Simulation summary

Compound & System & Theory & Remark & Result \\
\hline
hydrogen atom transfer from adsorbed AlH(N(CH3)3) to the Mo(110) surface leaving adsorbed Al(N(CH3)3) & - & harmonic transition-state theory on optB88-vdW//rev-vdW-DF2 & the same calculation in rev-vdW-DF2 missed its lab check on barriers & log10 of the forward rate constant in s⁻¹ at 200 °C 12.7; log10 of the forward rate constant in s⁻¹ at 300 °C 12.8; log10 of the forward rate constant in s⁻¹ at 400 °C 12.8; log10 of the reverse rate constant in s⁻¹ at 300 °C, per site at unit coverages 11.3 \\
decomposition of surface-bound CH3N(C)CH2 to surface-bound CH3N(C)CH and hydrogen adatom on Ni(111) & - & harmonic transition-state theory on optB88-vdW//rev-vdW-DF2 & the same calculation in rev-vdW-DF2 missed its lab check on barriers & log10 of the forward rate constant in s⁻¹ at 200 °C 6.2; log10 of the forward rate constant in s⁻¹ at 300 °C 7.5; log10 of the forward rate constant in s⁻¹ at 400 °C 8.4; log10 of the reverse rate constant in s⁻¹ at 300 °C, per site at unit coverages 7.6 \\
reaction Ru(PhEt)(chd)* → Ru(cyclo[C(CHCH3)CHCHCHCHCH])(chd)* + H* on Ru(10-11) & PhEt: ethylbenzene, chd: 1,3-cyclohexadiene & harmonic transition-state theory on RPBE//rev-vdW-DF2 & - & log10 of the forward rate constant in s⁻¹ at 200 °C 5.6; log10 of the forward rate constant in s⁻¹ at 300 °C 6.9; log10 of the forward rate constant in s⁻¹ at 400 °C 7.9; log10 of the reverse rate constant in s⁻¹ at 300 °C, per site at unit coverages -11.6; log10 of the reaction probability per gas-surface collision at 300 °C -11.0 \\
reaction IrO(cod)* → IrO* + cod* on Ir(211) & cod: 1,5-cyclooctadiene & harmonic transition-state theory on RPBE//rev-vdW-DF2 & - & log10 of the forward rate constant in s⁻¹ at 200 °C 4.1; log10 of the forward rate constant in s⁻¹ at 300 °C 5.8; log10 of the forward rate constant in s⁻¹ at 400 °C 7.0; log10 of the reverse rate constant in s⁻¹ at 300 °C, per site at unit coverages -3.1 \\
loss of one H atom from adsorbed CHC to the Al/Co-terminated CoAl(110) surface, leaving C2* and H* & - & harmonic transition-state theory on r2SCAN+rVV10//rev-vdW-DF2 & the same calculation in rev-vdW-DF2 missed its lab check on barriers; the slab's lower magnetic state isn't used & log10 of the forward rate constant in s⁻¹ at 200 °C 0.3; log10 of the forward rate constant in s⁻¹ at 300 °C 2.6; log10 of the forward rate constant in s⁻¹ at 400 °C 4.2 \\
surface reaction CH2C(CH)N(a) → CH2C(C)N(a) + H(a) on the Si termination of hexagonal MoSi2(10-11) & - & harmonic transition-state theory on optB88-vdW//rev-vdW-DF2 & the same calculation in rev-vdW-DF2 missed its lab check on barriers; the surface itself rearranges; the barrier may be far too high, as the path may not begin at the reactant's lowest pose & log10 of the forward rate constant in s⁻¹ at 200 °C 4.1; log10 of the forward rate constant in s⁻¹ at 300 °C 5.7; log10 of the forward rate constant in s⁻¹ at 400 °C 6.8; log10 of the reverse rate constant in s⁻¹ at 300 °C, per site at unit coverages 7.1 \\
the reaction SiBrCl3* → SiCl3* + Br* on Si-terminated C54-TiSi2(111) & - & harmonic transition-state theory on rev-vdW-DF2 & this method missed its lab check on barriers & log10 of the forward rate constant in s⁻¹ at 200 °C 8.0; log10 of the forward rate constant in s⁻¹ at 300 °C 8.8; log10 of the forward rate constant in s⁻¹ at 400 °C 9.4; log10 of the reverse rate constant in s⁻¹ at 300 °C, per site at unit coverages 0.4; log10 of the reaction probability per gas-surface collision at 300 °C -4.5 \\
CH2N* → CH2* + N* on the Al-terminated θ-CuAl2(001) surface & - & harmonic transition-state theory on RPBE//rev-vdW-DF2 & - & log10 of the forward rate constant in s⁻¹ at 200 °C 2.4; log10 of the forward rate constant in s⁻¹ at 300 °C 4.3; log10 of the forward rate constant in s⁻¹ at 400 °C 5.7; log10 of the reverse rate constant in s⁻¹ at 300 °C, per site at unit coverages -4.3 \\
Langmuir–Hinshelwood reaction Si3H8* + F* → SiH3SiH2SiH2* + HF* on the Si termination of IrSi(011) (axis convention b < a < c) & - & harmonic transition-state theory on r2SCAN+rVV10//rev-vdW-DF2 & the same calculation in rev-vdW-DF2 missed its lab check on barriers & 200 °C forward rate constant per site at unit coverages, log10(k/s⁻¹) -4.6; 300 °C forward rate constant per site at unit coverages, log10(k/s⁻¹) -1.6; 400 °C forward rate constant per site at unit coverages, log10(k/s⁻¹) 0.5 \\
Al(CH3)2F* → Al(CH3)F* + CH3* on Al-terminated RuAl(100) & - & harmonic transition-state theory on rev-vdW-DF2 & this method missed its lab check on barriers; the saddle has no imaginary mode on a rigid slab & log10 of the forward rate constant in s⁻¹ at 200 °C 5.2; log10 of the forward rate constant in s⁻¹ at 300 °C 6.5; log10 of the forward rate constant in s⁻¹ at 400 °C 7.4; log10 of the reverse rate constant in s⁻¹ at 300 °C, per site at unit coverages 9.3; log10 of the reaction probability per gas-surface collision at 300 °C 0.0 \\
TaNI* → TaI* + N* on ε-TaN(10-11) (N-terminated) & - & harmonic transition-state theory on RPBE//rev-vdW-DF2 & the saddle has no imaginary mode on a rigid slab & log10 of the forward rate constant in s⁻¹ at 200 °C -3.3; log10 of the forward rate constant in s⁻¹ at 300 °C -0.4; log10 of the forward rate constant in s⁻¹ at 400 °C 1.6; log10 of the reverse rate constant in s⁻¹ at 300 °C, per site at unit coverages 6.7 \\
the reaction SiCl2SiCl3* → SiCl3* + SiCl2* on Si-terminated ZrSi2(021) (axes c < a < b) & - & harmonic transition-state theory on r2SCAN+rVV10//rev-vdW-DF2 & the same calculation in rev-vdW-DF2 missed its lab check on barriers & log10 of the forward rate constant in s⁻¹ at 200 °C 2.8; log10 of the forward rate constant in s⁻¹ at 300 °C 4.5; log10 of the forward rate constant in s⁻¹ at 400 °C 5.7; log10 of the reverse rate constant in s⁻¹ at 300 °C, per site at unit coverages -4.0 \\
splitting of chemisorbed CH3F into adsorbed CH3 and a fluorine adatom on Si-terminated Mo3Si(110) & - & harmonic transition-state theory on rev-vdW-DF2 & this method missed its lab check on barriers; a structure isn't fully relaxed & log10 of the forward rate constant in s⁻¹ at 200 °C 4.8; log10 of the forward rate constant in s⁻¹ at 300 °C 6.3; log10 of the forward rate constant in s⁻¹ at 400 °C 7.4; log10 of the reverse rate constant in s⁻¹ at 300 °C, per site at unit coverages -10.2; log10 of the reaction probability per gas-surface collision at 300 °C -6.2 \\
the reaction SiF2I2* → SiFI2* + F* on Si-terminated CoSi2(111) & - & harmonic transition-state theory on RPBE//rev-vdW-DF2 & the path may rise further; only an estimate, as no saddle converged; the reactant is unbound in this method, so this means little & log10 of the forward rate constant in s⁻¹ at 200 °C -1.0; log10 of the forward rate constant in s⁻¹ at 300 °C 1.3; log10 of the forward rate constant in s⁻¹ at 400 °C 3.0 \\
*Ta(CH3)3Cl2 + *Al(CH3)3 → *Al(CH3)3Cl + *Ta(CH3)3Cl on Al-terminated Al3Ta(110) & - & harmonic transition-state theory on r2SCAN+rVV10//rev-vdW-DF2 & the same calculation in rev-vdW-DF2 missed its lab check on barriers; an adsorbed state has a lower form, perhaps behind a barrier; DFT didn't follow the whole path & 200 °C forward rate constant per site at unit coverages, log10(k/s⁻¹) 7.5; 300 °C forward rate constant per site at unit coverages, log10(k/s⁻¹) 8.2; 400 °C forward rate constant per site at unit coverages, log10(k/s⁻¹) 8.7 \\
reaction W(cyclo[CCHCHCHCH])(Cp)* → W(Cp)* + cyclo[CCHCHCHCH]* on W(110) & - & harmonic transition-state theory on r2SCAN+rVV10//rev-vdW-DF2 & the same calculation in rev-vdW-DF2 missed its lab check on barriers & log10 of the forward rate constant in s⁻¹ at 200 °C 2.1; log10 of the forward rate constant in s⁻¹ at 300 °C 4.0; log10 of the forward rate constant in s⁻¹ at 400 °C 5.4; log10 of the reverse rate constant in s⁻¹ at 300 °C, per site at unit coverages 7.2 \\